H₃O⁺-assisted cleavage of the Si–N bond of Si(NHSiH₃)₃-NH₂ (a Si3N4 model cluster) by H₃PO₄ in water, 3 additional explicit water molecules, 1 M preassociated etchant, associative pathway; ωB97M-V/C-PCM//B3LYP-D4 (remark: this method missed its lab check; in ωB97M-V/SMD it lies below a neighboring minimum, so is no barrier from that side); G_rel of the 1st TS (forming Si–O bond, 25 °C, zero at separated reactants): -6.8 kJ mol⁻¹
aqueous oxidation of the Si-H bond of Si(OSiH3)3-H (a cluster model of silicon's native oxide) by H2O2 with HCl, extra explicit H2O: 3, etchant: 1 M and preassociated, oxidation: multistep; ωB97M-V/C-PCM//B3LYP-D4 (remark: this method missed its lab check; in ωB97M-V/SMD it lies below a neighboring minimum, so is no barrier from that side); ΔG‡(TS1) vs. separated reactants (Si–O formation + H transfer, 25 °C): 88.4 kJ mol⁻¹
the aqueous cleavage of the Ge-H bond of GeH(GeH3)2-H (a cluster model of germanium) by OH⁻, 4 further explicit waters, etchant at 1 mol/L, direct path with no adduct; PBE0-D3(BJ)/SMD//B3LYP-D4 (remark: this method missed its lab check; no saddle was found, so a constrained structure stands in for it); Gibbs free energy change from the isolated reactants to the first transition state, where the germanium–oxygen bond forms and the germanium–hydrogen bond breaks, at 25 °C: 122.8 kJ mol⁻¹
the aqueous oxidation of the Ge-Si bond of GeF3-SiH3 (a cluster model of SiGe) by HO2⁻, 3 further explicit waters, etchant at 1 mol/L, multistep oxidation; r2SCAN-D4/SMD//B3LYP-D4 (remark: this method missed its lab check; no saddle was found, so a constrained structure stands in for it; in ωB97M-V/SMD it lies below a neighboring minimum, so is no barrier from that side); Gibbs energy of the first transition state relative to the separated reactants (Si-O forms and Ge-Si breaks, 25 °C): 7.1 kJ/mol
aqueous oxidation of the Si-As bond of Si(OH)3-AsH2 (a cluster model of arsenic-doped silicon) by H2O2, 3 more waters included explicitly, 1 mol dm⁻³ etchant, oxidation proceeds stepwise; ωB97M-V/SMD//B3LYP-D4 (remark: this method missed its lab check; in ωB97M-V/SMD it lies below a neighboring minimum, so is no barrier from that side); ΔG‡(TS1) vs. separated reactants (Si–O formation + H transfer, 25 °C): 72.1 kJ mol⁻¹; ΔG(separated reactants → TS2) at 25 °C (H transfer): 69.5 kJ mol⁻¹
aqueous cleavage of the Si-O bond of Si(OH)3-OH by H2O2 (keeping its O-O bond), 1 M etchant, 3 more waters treated explicitly, associative channel; r2SCAN-D4/SMD//B3LYP-D4 (remark: this method missed its lab check; in ωB97M-V/SMD it lies below a neighboring minimum, so is no barrier from that side); ΔG‡(TS1) vs. separated reactants (Si–O formation + H transfer, 25 °C): 58.0 kJ mol⁻¹; ΔG(separated reactants → TS2) at 25 °C (H transfer): 55.2 kJ mol⁻¹
aqueous cleavage of the Si-O bond of Si(CH(CH3)2)(OH)2-OSiH3 (a cluster model of a low-k film or a silane's monolayer) by water, associative mechanism, in pure water, 3 extra water molecules treated explicitly; PBE0-D3(BJ)/SMD//B3LYP-D4 (remark: this method missed its lab check; in ωB97M-V/SMD it lies below a neighboring minimum, so is no barrier from that side); G_rel of the 1st TS (Si–O formation with 2-fold H transfer, 25 °C, separated reactants as reference): 100.0 kJ mol⁻¹; Gibbs free energy ΔG at 25 °C of the second transition state, in which the Si–O bond breaks and H is transferred, referenced to infinitely separated reactants: 103.0 kJ mol⁻¹
splitting of the germanium–hydrogen bond of Ge(GeH₃)₂(SiH₃)–H (a cluster mimicking SiGe) by the OH⁻ anion in water, explicit solvation by 3 extra waters, 1 molar etchant, direct channel, not via an adduct; ωB97M-V/C-PCM//B3LYP-D4 (remark: this method missed its lab check; no saddle was found, so a constrained structure stands in for it); Gibbs free energy change from the isolated reactants to the first transition state, where the germanium–oxygen bond forms and the germanium–hydrogen bond breaks, at 25 °C: 125.6 kJ mol⁻¹